Computed values

At the DLPNO-CCSD(T)/CBS//B3LYP-D4 plus ωB97M-V/SMD solvation level, the aqueous cleavage of the Si-H bond of SiH(SiH3)2-H (a cluster model of silicon) by water (4 further explicit waters, in pure water, associative path) (remark: this method missed its lab check; in ωB97M-V/SMD it lies below a neighboring minimum, so is no barrier from that side) shows a relative Gibbs free energy of TS1 (Si-O bond forming and 2 H transfers, 25 °C, separated reactants set to zero) of 132.8 kJ/mol. At the rev-vdW-DF2 level, CH2CH(CH2)O* on Mo(111) shows a net adsorbate charge (Bader partitioning of the electron density) of -1.33 e, a work function change upon adsorption at one adsorbate per 1.2 nm² of -0.07 eV and a highest adsorbate normal-mode frequency (harmonic approximation) of 2875 cm⁻¹. At the transition-state theory on HSE06-D3(BJ)//r2SCAN+rVV10 level, 1,2-ethanedithiol adsorbed on amorphous Al2O3 with 7.2 OH/nm² (1.11 nm² cell) (remark: not checked against measurements; one patch of a glass that a learned potential made; the slab has a lower form) shows a k_B T² d ln k_des/dT for molecular desorption at 250 °C of 1.01 eV, a log10 of the molecular desorption rate constant in s⁻¹ at 150 °C of 6.0, a log10 of the molecular desorption rate constant in s⁻¹ at 250 °C of 8.3, a log10 of the molecular desorption rate constant in s⁻¹ at 350 °C of 9.9 and a log10 of the molecular desorption rate constant in s⁻¹ at 450 °C of 11.0. According to r²SCAN, ruthenium aluminide (RuAl) [Pm-3m, #221] (in shear on (112) along [-1-11], other stresses relaxed) (remark: not checked against measurements; in r2SCAN an instability sets in before the peak) has an engineering shear strain γ_m corresponding to the stress maximum of 24.5 %. At the r2SCAN + spin-orbit coupling + Boltzmann transport level, WRh3 [P63/mmc] (remark: the same calculation in r2SCAN missed its lab check) shows a phonon-limited electrical resistivity along a at 373 K of 30.8 μΩ-cm, a c-axis phonon-limited resistivity at 373 K of 26.0 μΩ-cm and a direction-averaged phonon-limited resistivity at 373 K of 29.0 μΩ-cm. According to RPBE on r2SCAN+rVV10 geometries, one Cr atom on free-standing monolayer 1H-MoS2 with O in place of one S of the upper face (remark: not checked against measurements; the path crosses beside the opening; assumes that the spin changes freely) has a penetration barrier from above, relative to the landing site of 2.66 eV, a crossing barrier from the lower face to the upper face, with the landed adatom as initial state of 2.62 eV and an activation energy for penetration of the sheet from its lowest-energy site of 2.71 eV. At the rev-vdW-DF2//r2SCAN+rVV10 level, MoCl5 on hydroxylated wz-ZnO(10-10) (3.0 terminal OH, 3.0 bridging OH, 3.0 H2O per nm²) (coverage 0.75 per nm², reacted: split into MoOCl4 (with O from the surface, unbound) and Cl (on Zn), 1 Mo-Cl bond opened) (remark: not checked against measurements; other products may be lower) shows a reactive adsorption energy from the gas (negative if exothermic) of -2.75 eV. At the TASK level, oxygen vacancy near the HfO2/Si(001) interface (0.3 Å into the amorphous HfO2 from interface 1, the upper (001) face of Si against HfO2, at a site bonded to 1 Hf + 2 Si) (remark: one site in one model; one charge is only metastable; the defect moves or rebonds away from this site; a nearby site is lower; the same calculation in HSE06 missed its lab check) shows a Fermi energy relative to the Si VBM at which charge states +1 and 0 are equally stable of -0.78 eV. According to LDA on r2SCAN+rVV10 geometries, a free-standing (101) slab of tetragonal (P42/nmc) ZrO2 with 5 cation layers (indexed on a 3.6 × 3.6 × 5.2 Å cell, with 4 × (O replaced by 2 F) on each face per 45 Å² cell) (remark: not checked against measurements; it may have no barrier to the lower form; only metastable) has a specific surface energy (mean of both faces, relative to the crystal and free HF and H2O at 0 K) of -0.9 J/m^2, an energy measured from bulk monoclinic (P21/c) and reservoirs of free HF and H2O at 0 K of -208.6 meV per cation, a substitution energy per O replaced with 2 F, relative to the clean slab, with HF as reactant and H2O as by-product (negative if exothermic) of -1.659 eV and an absolute difference in E_vac between the top and bottom surfaces of 0.00 eV. According to HSE06 on r2SCAN geometries, a Ga atom (neighbours O at 1.85, 1.85 and 1.87 Å; nearest metal Zn at 3.07 Å; 1.76 Å from the defect) with the most spin in its sphere at an O vacancy (charge +1; the missing O was bonded to 1 Ga and 2 Zn; nearest metals Ga at 1.8 Å, Zn at 2.0 Å, Zn at 2.3 Å, Zn at 3.1 Å and Zn at 3.1 Å) in amorphous In-Ga-Zn-O (In:Ga:Zn = 1:1:4) (remark: a learned potential made the glass; this form is never the stable one in HSE06) has a s-projected atomic spin population (PAW sphere) of 0.107 electrons, a n_p↑ − n_p↓ within the atomic PAW sphere of 0.110 electrons and a local d spin magnetization in the PAW sphere of 0.008 electrons. According to ωB97M-V//ωB97X-D3(BJ), gaseous Rh(OH)2 (name: dihydroxorhodium) has an anion energy change on optimisation from the neutral molecule's geometry of -0.19 eV. According to one-shot HSE06 on r2SCAN+rVV10 orbitals and geometries, a freestanding anatase (I41/amd) TiO2 (112) slab with 6 cation layers (at +2% biaxial strain, bare) (remark: not checked against measurements) has a specific surface energy (mean of both faces, relative to the equally strained crystal) of 0.8 J/m^2. According to HSE06 on r2SCAN geometries, an O atom (bonded to 2 Ga and 2 Zn at 1.93 to 2.10 Å) in amorphous In-Ga-Zn-O (In:Ga:Zn = 1:4:1) (defect-free, quenched sample 2) (remark: such values missed their lab check; a learned potential made the glass) has a ¹⁷O NMR quadrupolar coupling parameter C_Q of -2.73 MHz. According to PBEsol on r2SCAN geometries, a Zn_Ti center in titanium trialuminide (TiAl3) [I4/mmm, #139] (remark: not checked against measurements) has an E_sol(Zn), μ_Zn = E_bulk(Zn), μ_Ti = E_bulk(Ti) of 2.33 eV. At the r2SCAN with HSE06 band edges level, a Cl_Si center in diamond cubic silicon [Fd-3m, #227] (in the growth that favours it most, with chemical potentials relative to the elements of -1.8 eV for Cl and 0 eV for Si) (remark: not converged with the cell's size; not checked against measurements) shows an E_f(q = -1, E_F = E_VBM) of 5.85 eV. According to HSE06 ΔSCF on r2SCAN+rVV10 geometries, an O atom (in C5H2F6O2; bonded to C, and to Si of the surface; accepting an H bond from O) of reacted hexafluoroacetylacetone (enol) (turned into C6H5F6O2 (with CH3 from the slab, on Si)) on amorphous SiO2 with 4.1 Si-CH3 per nm² (coverage 0.69 per nm²) (remark: not checked against measurements; one small patch, and a learned potential made the glass; other products may be lower) has a core-level O 1s binding-energy shift (relative to O bonded to C in gaseous Hhfac) of -1.15 eV. According to r2SCAN on HSE06 geometries, Mn on Ga's site in InGaZnO4 [P2/m] (Ga and Zn ordered in rows, charge +1, spin 3/2, about Cs symmetry, nucleus: Ga with 4 O at 1.88 to 1.90 Å, 3.15 Å from the atom with the most spin) has a ⁶⁹Ga nuclear quadrupole coupling eQV_zz/h of -8.60 MHz and an atomic spin population (Voronoi partitioning) of 0.005 electrons. At the HISS level, Ge replacing Ga, with added H, close to the interface of the a-SiO2/a-InGaZnO4 heterostructure, model no. 2 (4.1 Å into the amorphous InGaZnO4 from interface 1) (remark: one site in one model; not checked against measurements) shows a dissociation energy for release of a free H atom, E_F = E_VBM of a-InGaZnO4 of 5.79 eV, an energy gain on capture of a free H atom (positive if bound), Fermi level at the centre of the a-InGaZnO4 gap of 4.01 eV and an E_bind of H (isolated-atom reference, positive = stable against loss of the atom), E_F at the amorphous InGaZnO4 CBM of 2.23 eV. At the r2SCAN+rVV10 level, the reaction Si-O + H2 → Si-H + H-O of one molecule with one Si-O bond in porous organosilicate glass (SiCOH) with two methyl groups to three Si (modelled as Si27C18O45H54) (at one 1.63 Å bond picked as typical, with the attacked Si bonded to 3 O and 1 C, and the leaving O to 2 Si at an angle of 133° to the bond) (remark: this method missed its lab check on reaction energies; the glass is a bond-switching model) shows an energy of reaction from the separated gas molecule and glass, negative when energetically favored of 1.27 eV. At the r2SCAN-D4//ωB97X-D3(BJ) level, the gas-phase ion-pair formation e⁻ + ReO3(NH2) → ReO2(NH2)⁺ + O⁻ + e⁻ (remark: not checked against measurements) shows a thermodynamic energy threshold E_thr at 0 K of 13.52 eV. According to HSE06, C on Si's site near the interface of SiO2 on the polar faces of 4H-SiC (1.4 Å into the 4H-SiC from interface 2, the C face, (000-1), of 4H-SiC against SiO2, at a site bonded to 4 C) (remark: one site in one model; includes a wider rearrangement of the stack; this method missed its lab check; includes rebonding) has a 1D configuration coordinate offset ΔQ, charge states +2/0 of 10.7 amu^½ Å. At the CCSD(T)//ωB97X-D3(BJ) level, dissociative ionization of gaseous HfH2F into HfHF + H⁺ + 2 e⁻ by electron impact (remark: not checked against measurements; a structure keeps a stray imaginary mode) shows a thermodynamic energy threshold E_thr at 0 K of 16.72 eV. According to PBE0-D3(BJ), gaseous W(CO)5(PF3) has an electric dipole moment of 0.07 D, a HOMO energy level of -7.30 eV, a computed ε_LUMO − ε_HOMO of 5.30 eV, a zero-point energy (ZPE) of 138.0 kJ/mol, a S⦵(298 K) of 564 J/(mol K) and an ω of the strongest IR band (harmonic) of 2088 cm⁻¹. At the HSE06 level, free-standing monolayer MoS2 (2H) under 4% biaxial tension shows a computed band gap, E_g of 1.29 eV. At the ωB97M-V//ωB97X-D3(BJ) level, the gas-phase dissociation W(iPr)Cl5⁻ → WCl5⁻ + iPr (remark: not checked against measurements; far from the other functionals) shows a dissociation energy D_0 of 1.01 eV. At the HSE06 ΔSCF on r2SCAN+rVV10 geometries level, a surface Ge atom (bonded to 3 Ge, and to Br of the adsorbate; 0.5 Å below the adsorbate-free surface's top heavy atom) beside reacted HBr (split into Br (on Ge) and H (on Ge)) on adsorbate-free Ge(100) with buckled Ge-Ge dimers in a p(2×2) arrangement (coverage 0.78 per nm²) (remark: its lab check passed, but had no case like this; a 3p hole stands in for the 3d one; other products may be lower) shows a Ge 3d5/2 binding energy (referenced to the vacuum level of the adsorbate-free surface, calibrated to one measured line) of 34.22 eV and a Ge 3d5/2 chemical shift referenced to the substrate's own Ge 3d5/2 line of 0.40 eV. At the TASK on r2SCAN geometries level, the Ia-3 phase of In2O3 with lanthanum incorporated at 3.12% of its indium sites (9.5×10²⁰ dopants per cm³) (periodic array of neutral dopants, site beside 6 O, at the undoped r2SCAN lattice, site symmetry 2, no spin-orbit coupling) (remark: not checked against measurements; another form is close in energy, and other methods may prefer it) shows an Ω_cell × rms electron–dopant matrix element M_kk′ for k and k′ 0.62 Å⁻¹ apart at 1.21 eV from the band edge of 63 eV Å³. According to HSE06 on r2SCAN geometries, a Zn atom (bonded to 5 O at 1.96 to 2.35 Å) in amorphous In-Ga-Zn-O (In:Ga:Zn = 1:3:6) (defect-free, quenched sample 2) (remark: such values missed their lab check; a learned potential made the glass; the sign means little, as η is near 1) has a QCC C_Q for Zn-67 of -17.4 MHz. According to r2SCAN+rVV10, the reaction SiMe2(tBu)(NMe2) → C8H20NSi* + H* (by C-H scission; SiMe2(tBu)(NMe2) = (tert-butyl)(dimethylamino)dimethylsilane) on bare Cu(111) (0.88 nm² cell) has a Bader net atomic charge of the reacting C at the saddle point of 0.55 e and a Bader net atomic charge of the reacting H at the saddle point of -0.28 e. According to DD-PBE0, interstitial H in amorphous In-Ga-Zn-O with an In:Ga:Zn atomic ratio of 2:1:1 (mean over samples) (remark: a learned potential made the glass; not checked against measurements; some of its traps are shallow in r2SCAN, and may ionise in a larger cell) has a (+1/-1) charge transition level below the conduction band minimum, between the most stable site of each charge state of -0.32 eV. At the transition-state theory on r2SCAN+rVV10 (no better than guessing on published processes) level, the initial uptake of (2,4-dimethylpentadienyl)(ethylcyclopentadienyl)ruthenium after the inhibitor butanal (100 Pa; a full layer wherever it stays) on bare Ru(0001) surface relative to amorphous SiO2 with 4.1 OH nm⁻² (precursor at 10 Pa) (remark: this method missed its lab check on sticking probabilities; first steps on ideal surfaces, not a film's selectivity; one patch of a glass that a learned potential made; the slab has a lower form; this approach missed its lab check on selectivity; uptake on Ru(0001) may be too high; uptake on SiO2 is rough) shows a log10 of the ratio of the uptake rate on Ru(0001) to that on SiO2 at 250 °C of -2.7 and a log10 of the ratio of the uptake rate on Ru(0001) to that on SiO2 at 350 °C of -3.2. According to r²SCAN, a recoiling Si atom in SiGe [F-43m] (bonded to 4 Ge, 144-atom cell at 0 K, kicked along [-1 1 0.2], 43° from pointing at a bonded neighbour, on a line that passes 0.5 Å from the Si atom 3.9 Å ahead, one trajectory after a recoil of 11.9 eV) (remark: not checked against measurements) has a stored energy of the relaxed damage of 7.02 eV.